Co2Mn in Cmcm, (010)-oriented surface, 6.3 Å thick film by PBEsol+SOC -> γ_surf 3.41 J/m^2
Cu4Ag2Pt in R3m, (11-20)-oriented surface, 5.4 Å thick film by HSE06 (remark: doubtful: it includes the strain energy of another functional's geometry) -> γ_surf 1.30 J/m^2
MoAlZrN3 in I4mm, (110)-oriented surface, 8.6 Å thick film by r²SCAN -> γ_surf 1.13 J/m^2
Au2PtMg3 in P4/mmm, (110)-oriented surface, 11.2 Å thick film by r2SCAN+SOC (remark: doubtful: it includes the strain energy of another functional's geometry) -> γ_surf 1.06 J/m^2
La2NiPtO6 in P21/c, (010) surface, 8.5 Å film by PBEsol (remark: doubtful) -> γ_surf 1.25 J/m^2
HfTi2Si2 in P4/mbm, (101) surface, 9.0 Å film by HSE06 (remark: doubtful: it includes the strain energy of another functional's geometry) -> γ_surf 2.51 J/m^2
Ni2IrSc4 in R-3m, (0001)-oriented surface, 14.4 Å thick film by r²SCAN -> γ_surf 1.03 J/m^2
Rh2LaSi2N in I4/mmm, (100)-oriented surface, 4.0 Å thick film by HSE06 (remark: doubtful: it includes the strain energy of another functional's geometry) -> γ_surf 1.69 J/m^2
InAl3PAs3 in P3m1, (11-20) surface, 10.1 Å film by r2SCAN+D3(BJ) (remark: doubtful: it includes the strain energy of another functional's geometry) -> γ_surf 0.81 J/m^2
Pd2Pt3Ba8 in C2/m, (110)-oriented surface, 7.6 Å thick film by r²SCAN -> γ_surf 0.45 J/m^2
Cr4Mo3 in I4/mmm, (110)-oriented surface, 6.3 Å thick film by HSE06 (remark: doubtful: it includes the strain energy of another functional's geometry) -> γ_surf 3.39 J/m^2
AlPt2Y3Mg3 in P-62m, (10-10)-oriented surface, 19.3 Å thick film by PBEsol -> γ_surf 1.29 J/m^2
Mg4Sr in I4/m, (110)-oriented surface, 10.2 Å thick film by MACE-MPA-0 (machine-learned potential) -> γ_surf 0.59 J/m^2
ZnCuPd3 in Cmcm, (001)-oriented surface, 4.0 Å thick film by r²SCAN -> γ_surf 1.64 J/m^2
MgPbS2 in R-3m, (11-20) surface, 5.8 Å film by PBEsol -> γ_surf 0.74 J/m^2
Cr3V4 in Cm, (010)-oriented surface, 5.8 Å thick film by SevenNet-l3i5 (machine-learned potential) -> γ_surf 3.03 J/m^2